[a mean-field microkinetic model on rev-vdW-DF2 (worse than guessing on published processes)] thermal ALD of Rh on Rh(111) from Rh(cod)Cp, then O2, doses: 10 Pa for 2 s then 100 Pa for 10 s, with 5 s purges, cod: 1,5-cyclooctadiene (remark: this model missed its lab check; the model has no sink for the precursor's carbon, so any that stays limits growth; self-limited growth): net areal density of Rh atoms added per cycle at 200 °C = 1.5 atoms/nm², net areal density of Rh atoms added per cycle at 300 °C = 1.6 atoms/nm², net areal density of Rh atoms added per cycle at 400 °C = 1.7 atoms/nm²
[DFT (r2SCAN)] 2H-tungsten(IV) selenide, pair made of a chlorine substitutional on selenium and a chlorine substitutional on selenium, 2H polytype, at the measured lattice, charge 0, atom: W with 2 Cl at 2.52 to 2.53 Å, 4 Se at 2.55 Å and 2 W at 2.92 Å, 2.5 Å from the defect: ground-state partial charge on tungsten from Bader analysis = 1.08 e, change in W Bader charge relative to the perfect crystal = 0.00 e
[LC-ωPBE-D3(BJ)/SMD//B3LYP-D4 with no outer waters] the aqueous equilibrium [Pd(H2O)4]²⁺ + C2H3N3 ⇌ [Pd(C2H3N3)(H2O)3]²⁺ + H2O, ligand, in any protonation state: 1,2,4-triazole (remark: the same calculation in ωB97M-V/SMD missed its lab check; the method's mean absolute error on like measurements is 8.8 log units): common logarithm of the equilibrium binding constant at 25 °C = 11.5
[RPBE//rev-vdW-DF2] Al(CH3)3Br* dissociation into Al(CH3)2Br* and CH3* on Mo(321) (remark: this method puts whole depositions too far uphill): reaction energy with each species adsorbed separately = -1.24 eV
[optB88-vdW//rev-vdW-DF2] Hf7 P4 (C2/m) (remark: not checked against measurements): E_f (from solid Hf and black phosphorus) = -1.1 eV atom⁻¹
[rev-vdW-DF2] BCl3 adsorbed on bare Ni(111), coverage 1.20 per nm², reacted: split into BCl2 (on Ni) and Cl (on Ni), 1 B-Cl bond opened (remark: the same calculation in r2SCAN+rVV10 missed its lab check; other products may be lower): reactive adsorption energy relative to the gas-phase molecule (negative = exothermic) = -1.85 eV
[HSE06 at r2SCAN's lattice] diamond cubic elemental silicon (Fd-3m), pair made of substitutional arsenic and carbon in an interstitial position, charge state +1, C1 symmetry: average distance between the defect C and its 2 neighbouring Si atoms in a supercell of 64 lattice sites sampled at a single k-point = 1.757 angstrom
[PBE0-D3(BJ)//ωB97X-D3(BJ)] electron-impact cracking of Sn(OH)2 gas to Sn(OH)⁺ + OH + 2e⁻ (remark: not checked against measurements): minimum energy thermochemically required for the reaction at 0 K = 10.72 eV
[optB88-vdW//rev-vdW-DF2] SiH2Br2 on Si-terminated HfSi(210) (b < c < a setting) (remark: the same calculation in rev-vdW-DF2 missed its lab check; some starts fell apart, so it may be short-lived): surface binding energy of the adsorbate, E_b (negative if bound) = -2.01 eV, ΔE_f (vs. HBr(g), SiH4(g), H2(g)) = -3.57 eV
[r2SCAN on HSE06 geometries] bixbyite diindium trioxide (Ia-3), nitrogen substitutional on oxygen, charge +3, spin 1, about C1 symmetry, nucleus: In with 5 O at 2.09 to 2.19 Å, 2.62 Å from the atom with the most spin: quadrupolar coupling constant C_Q of ¹¹⁵In = 280 MHz, net unpaired spin inside the atomic Voronoi polyhedron = 0.010 electrons
[ωB97M-V//ωB97X-D3(BJ)] gaseous Ru(OAc)3, name: tris(acetato)ruthenium: energy of the relaxed cation relative to the cation at the neutral geometry = -0.32 eV, ΔE_relax (anion, neutral geometry → anion geometry) = -0.34 eV
[ωB97M-V//ωB97X-D3(BJ)] gas-phase dissociation SiMe(OH)2⁺ → SiMe(OH) + OH⁺ (remark: not checked against measurements): reaction energy for dissociation at 0 K = 10.56 eV
[HSE06 ΔSCF] SiO2 on Si(001) (model 2), O atom (bonded to 2 Si at 1.64 Å with an angle of 158°; 3.9 Å from the defect's centre; 2.5 Å into the amorphous SiO2 from the interface) at a regular Si-Si bond with added H and OH (charge 0; 0.6 Å into the Si from the interface) in a stack (remark: atoms' shifts narrowly missed their lab check; one small model of the interface): O 1s core-level shift relative to the same atom in the defect-free structure = 0.30 eV
[r2SCAN on r2SCAN+rVV10 geometries] amorphous SiO2 with 4.1 OH groups/nm², N atom (in C8H18N2W; bonded to C and W; one of 2 alike) of the adsorbed product of the step O-H* + O-W(NtBu)2(NMe2)* → (O)2W(NtBu)2* + HNMe2 (earlier: W(NtBu)2(NMe2)2 binds at O-H and loses NMe2 as HNMe2), coverage 0.69 × 10¹⁴ cm⁻² (remark: one small patch, and a learned potential made the glass; the surface is metastable, as it has a lower form; the product may have lower forms): Bader effective charge of nitrogen in the ground state = -1.15 e, final-state partial charge on N from Bader analysis, including the charge of the core hole = -1.05 e, extra electrons in the adsorbate's Bader volumes with the core hole relative to the ground state (overestimate of charge transfer) = 0.23, difference between the highest and lowest initial-state N 1s shifts of like atoms = 0.11 eV
[r2SCAN+rVV10] PCl3 on fluorinated α-Al2O3(0001) with 15.3 bridging F/nm², non-dissociative adsorption, θ = 0.73 nm⁻²: adsorption-induced deformation energy of the surface = 0.00 eV, adsorbate preparation energy = 0.00 eV, ΔE_int of the deformed adsorbate and slab = -0.31 eV, non-local dispersion part of the adsorption energy = -0.25 eV, ΔZPVE upon adsorption = 0.01 eV, largest harmonic wavenumber of the adsorbed species = 503 1/cm
[CCSD(T)//ωB97X-D3(BJ)] dissociative attachment of a free electron to an isolated SrI molecule producing Sr and I⁻ (remark: not checked against measurements; the neutral has a lower form): minimum energy thermochemically required for the reaction at 0 K = -0.18 eV
[HSE06//r2SCAN+rVV10] initially bare Si0.5Ge0.5(100), with buckled dimers (p(2×2)), after adsorbing 6.5 F per nm², reaction 1/2 F2(g) → F(surface), lateral cell area of 1.23 nm² (remark: r2SCAN+rVV10 missed its lab check on metals; a rebuilt layer, which a real surface needn't reach; one random arrangement of the alloy): mean ΔE_rxn from zero up to this coverage = -4.39 eV, average reaction energy from 4.9 per nm² to this coverage = -4.44 eV
[vdW-DF2] BBr3 adsorbed on bare Cu(111), coverage 1.14 per nm², intact (remark: at best metastable, as a reacted form is lower in r2SCAN+rVV10): length of the shortest adsorbate-to-surface B-Cu bond = 2.11 angstrom
[DFT (r2SCAN)] titanium(III) nitride (Fm-3m), chlorine in an interstitial position, another low-energy configuration, substitutional Cl on the N sublattice with the ejected N left off-lattice, Cl with 6 Ti and 10 N neighbors and 0.13 Å from the closest N site of the perfect crystal (remark: rough, from a coarse k-mesh): relaxation volume = 23.7 Å^3
[transition-state theory on rev-vdW-DF2//r2SCAN+rVV10] amorphous Si3N4 film surface with NH2 and NH site densities of 4.3 and 4.3 nm⁻², respectively, reaction [C5H7O2]* + RuO4 → [C5H7O2]O2RuO2* at a full inhibitor layer of acetylacetone (enol) (bound by Hacac + NH2* → C5H7O2* + NH3; 3.4 per nm²), 1.16 nm² periodic slab, gas held at 10 Pa (remark: not checked against measurements; its edge-sharing tetrahedra may be unusually reactive; one patch of a glass that a learned potential made; the product can fall back, so it assumes a further step that takes 1 s; the slab has a lower form; with estimated vibrations): log10 of the net rate per site in s⁻¹ at 150 °C, for this reaction in the absence of competing ones = 2.1, log10 of the net rate per site in s⁻¹ at 250 °C, for this reaction in the absence of competing ones = 1.3, log10 of the net rate per site in s⁻¹ at 350 °C, for this reaction in the absence of competing ones = -0.8
[RPBE on rescaled r2SCAN geometries] Al1 Ir1 (Pm-3m), N bound to the Al vacancy (remark: not checked against measurements; the real crystal is probably full of vacancies, unlike this ideal one): log10 of the vacancy concentration per host atom required to trap 50% of the N at 100 °C = -1.6, log10 of the vacancy concentration per host atom required to trap 50% of the N at 400 °C = -1.0, log10 of the vacancy concentration per host atom required to trap 50% of the N at 800 °C = -0.7
[DFT-PBEsol] θ-copper dialuminide, titanium substitutional on aluminum (remark: not checked against measurements): ΔE_f at a hydrostatic volume change ΔV/V_0 = -1.5% = -6 meV, ΔE_f at a hydrostatic volume change ΔV/V_0 = +1.5% = 8 meV, formation energy relative to the unstrained crystal at -2% biaxial strain in the (001) plane = -13 meV, formation energy relative to the unstrained crystal at +2% biaxial strain in the (001) plane = 11 meV, formation energy change ΔE_form (uniaxial stress ∥ [100], -1% strain) = -6 meV, formation energy change ΔE_form (uniaxial stress ∥ [100], +1% strain) = 2 meV
[transition-state theory on r2SCAN+rVV10] clean Si(001)-2×1, with one P atom in the nearest like top site that isn't bonded to the site, reaction SiH4(g) → SiH3* + H* (dissociative adsorption) at the two atoms of one dimer (bare Si and bare Si), 2.36 nm² cell (remark: this method missed its lab check on barriers): log10(k/s⁻¹) from the adsorbed state at 800 °C = 11.0
[ωB97M-V//ωB97X-D3(BJ)] the gas-phase dissociation Mo(iPrCp)2H⁺ (rearranged) → Mo(iPrCp)H⁺ + iPrCp (remark: not checked against measurements; a ground state's spin is unsure): reaction energy for dissociation at 0 K = 5.28 eV